{"compound": "Y2Pd2Au", "space_group": "P4/mbm", "system": "(100) surface, 14.8 Å film", "method": "LDA", "DOS near EF (about ±0.2 eV) [states/eV per atom]": 0.634}
{"compound": "Cr₂Rh₅", "system": "(001) surface slab, approximately 10 Å in thickness, {11-23}-oriented in the parent hexagonal frame, gold in place of the outermost rhodium", "method": "PBEsol", "remark": "doubtful", "DOS near EF (about ±0.2 eV) [states/eV per atom]": 1.162, "spin polarisation in the vicinity of the Fermi level [%]": 5.28, "largest on-site spin moment [μ_B]": 2.647}
{"compound": "Mg₂Rh₂Si (100)", "space_group": "No. 127", "system": "6.1 Å thick", "method": "r²SCAN", "DOS near EF (about ±0.2 eV) [states/eV per atom]": 0.621}
{"compound": "Ca₃Mg₂In₂", "system": "(001) surface slab, about 10 Å thick, orientation given in the ordered crystal's axes, with strontium in place of the outermost calcium", "method": "LDA", "DOS near EF (about ±0.2 eV) [states/eV per atom]": 0.583}
{"compound": "ordered MnAs₀.₅Sb₀.₅", "space_group": "No. 187", "method": "PBEsol+SOC", "DOS near EF (about ±0.2 eV) [states/eV per atom]": 0.631, "largest on-site spin moment [μ_B]": 3.360, "maximum absolute site-resolved orbital moment m_orb [μ_B]": 0.039}
{"compound": "Mn3Ni2", "space_group": "P4/mmm", "system": "(110) surface, 7.8 Å film", "method": "r2SCAN+rVV10", "DOS near EF (about ±0.2 eV) [states/eV per atom]": 0.607, "largest on-site spin moment [μ_B]": 4.311}
{"compound": "ZrAu (110)", "space_group": "No. 123", "system": "10.7 Å thick", "method": "SCAN+rVV10", "DOS near EF (about ±0.2 eV) [states/eV per atom]": 1.109}
{"compound": "CaNiPN (100)", "space_group": "No. 129", "system": "10.9 Å thick", "method": "HSEsol", "DOS near EF (about ±0.2 eV) [states/eV per atom]": 0.258}
{"compound": "IrPd₂Zn₅ (100)", "space_group": "No. 139", "system": "3.9 Å thick", "method": "PBEsol", "remark": "doubtful", "DOS near EF (about ±0.2 eV) [states/eV per atom]": 0.472}
{"compound": "IrRhZnGa (110)", "space_group": "No. 216", "system": "6.3 Å thick", "method": "r2SCAN+SOC", "DOS near EF (about ±0.2 eV) [states/eV per atom]": 0.533}
{"compound": "LaZnAl", "space_group": "C2/m", "system": "(110) surface, 7.9 Å film", "method": "r²SCAN", "DOS near EF (about ±0.2 eV) [states/eV per atom]": 0.744}
{"compound": "CoPtNi₃Al₃ (110)", "space_group": "No. 99", "system": "10.0 Å thick", "method": "r²SCAN", "DOS near EF (about ±0.2 eV) [states/eV per atom]": 0.621}
{"compound": "Mg₄Sn₃ (100)", "space_group": "No. 71", "system": "8.1 Å thick", "method": "HSEsol", "DOS near EF (about ±0.2 eV) [states/eV per atom]": 0.379}
{"compound": "PtCu₂", "space_group": "No. 164", "method": "PBEsol", "DOS near EF (about ±0.2 eV) [states/eV per atom]": 0.370}
{"compound": "PdPb2", "space_group": "I4/mcm", "system": "(100) surface, 10.3 Å film", "method": "rev-vdW-DF2", "remark": "doubtful", "DOS near EF (about ±0.2 eV) [states/eV per atom]": 0.637}
{"compound": "TaNiGa", "system": "(110) surface slab, ca. 12 Å thick, outermost gallium exchanged for aluminum", "method": "HISS+SOC", "DOS near EF (about ±0.2 eV) [states/eV per atom]": 0.376}